Task: estimate the r²SCAN result for the (110) face of La$_3$InB (lanthanum indium boride) (space group Pm$\bar{3}$m).
Answer: surface energy per unit area 0.79 J/m^2